Simulation summary

NiSn4 (I4/mmm), -1.2% biaxial strain in the (001) plane by HSE (remark: doubtful) => strain energy 3.642 meV atom⁻¹
CsWBr₆ (R-3m, rhombohedral), +4.5% (0001) biaxial strain, out-of-plane dimension fixed by HSE => strain energy 3.781 meV atom⁻¹, avg. in-plane stress (+ = tension) 0.236 GPa
Zn₂STe (P3m1, trigonal), +2.4% isotropic strain within the (11-20) plane by GGA-PBEsol => strain energy 9.217 meV atom⁻¹, avg. in-plane stress (+ = tension) 2.558 GPa
LaH₂I (P-3m1, trigonal), [11-20]–[0001] shear strain: +5.4% by vdW-DF3-opt2 => strain energy 1.615 meV atom⁻¹, τ_shear 0.438 GPa
Mg₆TiO₈ (Fm-3m, cubic), ε_[001] = -1.5%, uniaxial by rigid-ion Morse (force field) => strain energy 1.318 meV atom⁻¹, uniaxial tensile stress (negative in compression) -2.775 GPa
L10 FePt (P4/mmm), +3% uniaxial strain along [100] by GGA-PBEsol (remark: doubtful) => strain energy 11.71 meV atom⁻¹
Ce₂N₂Se (P-3m1, trigonal), -3% isotropic strain within the (0001) plane by r²SCAN => strain energy 25.43 meV atom⁻¹, avg. in-plane stress (+ = tension) -7.735 GPa
Sn₃Ge₈Pb (P3m1, trigonal), -1.5% isotropic strain within the (11-20) plane by GFN1-xTB (tight binding) => strain energy 3.156 meV atom⁻¹, avg. in-plane stress (+ = tension) -0.969 GPa
HfTi4S10 (C2/m), -1.6% biaxial strain in the (001) plane by rVV10 => strain energy 3.493 meV atom⁻¹, avg. in-plane stress (+ = tension) -1.712 GPa
SnSi₃ (P-3m1, trigonal), ε_[0001] = +4.5%, uniaxial by GGA-PBEsol => strain energy 21.29 meV atom⁻¹, uniaxial tensile stress (negative in compression) 6.418 GPa
cubic SrTiO3 (Pm-3m), +3.38% shear strain between [110] and [001] by r²SCAN => strain energy 5.205 meV atom⁻¹, τ_shear 4.134 GPa
cubic ZnSe, +4.5% strain along the [110] axis, no transverse cell relaxation by Stillinger-Weber (force field) => strain energy 15.66 meV atom⁻¹, uniaxial tensile stress (negative in compression) 4.979 GPa
Ga₂BP₃ (Cmc2₁, orthorhombic), ε_[010] = +0.75%, uniaxial by r²SCAN => strain energy 0.627 meV atom⁻¹, uniaxial tensile stress (negative in compression) 1.566 GPa
HfTi₂S₆ (P-31m, trigonal), -0.5% isotropic strain within the (0001) plane by PET-MAD-S 1.6+D3(BJ) (machine-learned potential) => strain energy 0.529 meV atom⁻¹, avg. in-plane stress (+ = tension) -0.852 GPa
Ga₂AlBP₄ (P3m1, trigonal), +3% (10-10) biaxial strain, out-of-plane dimension fixed by r2SCAN+rVV10+SOC => strain energy 24.42 meV atom⁻¹, avg. in-plane stress (+ = tension) 6.747 GPa
AuAsO₂ (P2₁/m, monoclinic), -1.6% isotropic strain within the (001) plane by SevenNet-l3i5 (machine-learned potential) (remark: doubtful: it relaxed to a cell whose proportions differ from the given one's by over 8%) => strain energy 1.523 meV atom⁻¹, avg. in-plane stress (+ = tension) -0.891 GPa